PBEsol predicts that the band of the C-C stretch of CH3 bonded to C (mixed with the wag of CH2 bonded to C and Si; one mode per cell) at the reacting site after the step Si-H* + Si(nPr)(OMe)3 → Si-Si(nPr)(OMe)2* + MeOH on dimerized Si(100) slab (2×1 reconstruction, one terminal H per dimer atom) (1.2 nm² per periodic cell) (remark: the product may have lower forms) has an average length of the stretching bonds of 1.520 Å.
rev-vdW-DF2 predicts that the band of the O-H stretch of OH bonded to Si (one mode per cell) at the reacting site after the step O-H* + SiH3(NiPr2) → O-SiH3* + HNiPr2 on amorphous SiO2 with 4.1 OH per nm² (1.5 nm² cell) (remark: one small patch, and a learned potential made the glass; the product may have lower forms) has an average length of the stretching bonds of 0.976 Å.